DFT results

| formula | system | functional | remark | result |
|---|---|---|---|---|
| shorted FeCAP made of (001)-oriented Pca21 Hf$_{0.5}$Zr$_{0.5}$O$_2$ and (111)-oriented, titanium-terminated TiN electrodes | abrupt-interface monodomain model, ordered alloy 8 cation planes thick, TiN (rock salt) epitaxially strained to the film, P vs. cubic fluorite, added O coverage of 1/2 per outermost cation at the upper interface, P toward the upper interface | TASK on r2SCAN+rVV10 geometries | the same calculation in HSE06 missed its lab check | electron barrier (interface that the polarization points away from) 1.11 eV; electron barrier (interface that the polarization points toward) 0.50 eV; hole barrier (interface that the polarization points away from) 4.23 eV; hole barrier (interface that the polarization points toward) 4.84 eV |
| (001) slab of HfO$_2$ in the monoclinic P21/c phase between shorted W(110) capacitor plates | 8 cation planes thick, clamped to the polar phase's lattice, twofold axis a along the polar phase's long axis, bcc W strained to fit the film, abrupt single-domain model | RPBE on r2SCAN+rVV10 geometries | the same calculation in HSE06 missed its lab check | electron barrier (mean of both interfaces) 1.19 eV; hole barrier (mean of both interfaces) 3.00 eV |
| shorted parallel-plate capacitor made of (0001)-oriented WZ AlN and (001)-oriented, cobalt-terminated CoSi$_2$ electrodes | t = 8 cation planes, CoSi$_2$ (C1, fluorite) strained to film, abrupt, single-domain | RPBE on r2SCAN+rVV10 geometries | the same calculation in HSE06 missed its lab check; an electrode reconstructed | electron barrier (interface that the polarization points away from) 3.15 eV; electron barrier (interface that the polarization points toward) 1.85 eV; hole barrier (interface that the polarization points away from) 1.15 eV; hole barrier (interface that the polarization points toward) 2.44 eV |
| MFM capacitor at V = 0 (film: Pca21 Hf$_{0.5}$Zr$_{0.5}$O$_2$ (001), both electrodes: Mo (110)) | 8 cation planes thick, ordered alloy, bcc Mo strained to fit the film, abrupt single-domain model, polarization counted from cubic fluorite, with 1/2 O added and 1/2 H added for each outermost cation at its top interface, polarized away from the top interface | HSE06 band edges on the r2SCAN+rVV10 line-up | this method missed its lab check | electron barrier (interface that the polarization points away from) 2.24 eV; electron barrier (interface that the polarization points toward) 1.84 eV; hole barrier (interface that the polarization points away from) 3.51 eV; hole barrier (interface that the polarization points toward) 3.92 eV |
| MFM capacitor at V = 0 (film: Pca21 Hf$_{0.5}$Zr$_{0.5}$O$_2$ (001), both electrodes: W (110)) | t = 8 cation layers, ordered alloy, ε$_{xx}$ = ε$_{yy}$ = +2%, bcc W strained to film, monodomain, abrupt interfaces, P = 0 for cubic fluorite | r2SCAN+rVV10 | the same calculation in HSE06 missed its lab check | electron barrier (interface that the polarization points away from) 1.52 eV; electron barrier (interface that the polarization points toward) 1.87 eV; hole barrier (interface that the polarization points away from) 3.02 eV; hole barrier (interface that the polarization points toward) 2.68 eV |
| a shorted capacitor of polar (Pca21) Hf0.5Zr0.5O2 (001) between Rh(111) electrodes | 8 cation planes thick, ordered alloy, fcc Rh strained to fit the film, abrupt single-domain model, polarization counted from cubic fluorite | PBEsol with a finer k-mesh on r2SCAN+rVV10 geometries | the same calculation in HSE06 missed its lab check; the electrode is strained by up to 5.4% | electron barrier (interface that the polarization points away from) 2.05 eV; electron barrier (interface that the polarization points toward) 2.28 eV; hole barrier (interface that the polarization points away from) 2.00 eV; hole barrier (interface that the polarization points toward) 1.77 eV |
| Pt(111)/wz-Al$_{0.67}$Sc$_{0.33}$N(0001)/Pt(111) heterostructure under short-circuit conditions | 8 cation planes thick, ordered alloy with zigzag chains of the rarer cation, fcc Pt strained to fit the film, abrupt single-domain model, with 1/3 H added for each outermost cation at its top interface, polarized away from the top interface | PBEsol on r2SCAN+rVV10 geometries | the same calculation in HSE06 missed its lab check | electron barrier (interface that the polarization points away from) 1.71 eV; electron barrier (interface that the polarization points toward) 1.85 eV; hole barrier (interface that the polarization points away from) 1.16 eV; hole barrier (interface that the polarization points toward) 1.02 eV |
| a shorted capacitor of tetragonal (P4mm) BaTiO3 (001) between Ir(001) electrodes | 16 cation planes thick, ending in TiO2 below and BaO above, fcc Ir strained to fit the film, abrupt single-domain model, polarized away from the top interface | PBEsol with a finer k-mesh on r2SCAN+rVV10 geometries | the same calculation in HSE06 missed its lab check; carriers spilled into the film in r2SCAN+rVV10, so barriers and fields reflect a pinned band edge, not the interface | electron barrier (interface that the polarization points away from) -0.03 eV; electron barrier (interface that the polarization points toward) -0.20 eV; hole barrier (interface that the polarization points away from) 1.84 eV; hole barrier (interface that the polarization points toward) 2.02 eV |
| shorted FeCAP made of (111)-oriented Pca21 HfO$_2$ and (0001)-oriented, nitrogen-terminated WN electrodes | 6-cation-layer monodomain film, abrupt interfaces, NiAs-type WN electrodes strained to match, cubic fluorite as the polarization reference | r2SCAN+rVV10 | the same calculation in HSE06 missed its lab check; the electrode is strained by up to 5.0%; an electrode reconstructed | electron barrier (interface that the polarization points away from) 2.08 eV; electron barrier (interface that the polarization points toward) 2.94 eV; hole barrier (interface that the polarization points away from) 2.87 eV; hole barrier (interface that the polarization points toward) 2.00 eV |
| metal-ferroelectric-metal stack of (001)-oriented P4mm PbTiO$_3$ and Pt(001) electrodes at zero bias | 17 cation planes thick, ending in PbO, fcc Pt strained to fit the film, abrupt single-domain model, with Ca in place of all the outermost cations at its top interface, polarized away from the top interface | PBEsol with a finer k-mesh on r2SCAN+rVV10 geometries | the same calculation in HSE06 missed its lab check | electron barrier (interface that the polarization points away from) 1.28 eV; electron barrier (interface that the polarization points toward) 0.87 eV; hole barrier (interface that the polarization points away from) 0.38 eV; hole barrier (interface that the polarization points toward) 0.80 eV |
| metal-ferroelectric-metal stack of (001)-oriented P4mm BaTiO$_3$ and Pt(001) electrodes at zero bias | 9 cation planes thick, ending in BaO, fcc Pt strained to fit the film, abrupt single-domain model | HSE06 band edges on the r2SCAN+rVV10 line-up | this method missed its lab check; the film is so thin that its interfaces distort its middle | electron barrier (interface that the polarization points away from) 1.00 eV; electron barrier (interface that the polarization points toward) 1.26 eV; hole barrier (interface that the polarization points away from) 2.35 eV; hole barrier (interface that the polarization points toward) 2.09 eV |
| shorted FeCAP made of (001)-oriented Pca21 Hf$_{0.5}$Zr$_{0.5}$O$_2$ and (0001)-oriented, boron-terminated ZrB$_2$ electrodes | 8-cation-plane slab with ordered cations, ZrB$_2$ in the AlB$_2$ structure epitaxially strained to the slab, atomically abrupt contacts, no domain walls, zero of polarization at cubic fluorite | PBEsol with a finer k-mesh on r2SCAN+rVV10 geometries | the same calculation in HSE06 missed its lab check | electron barrier (interface that the polarization points away from) 1.71 eV; electron barrier (interface that the polarization points toward) 2.07 eV; hole barrier (interface that the polarization points away from) 2.37 eV; hole barrier (interface that the polarization points toward) 2.01 eV |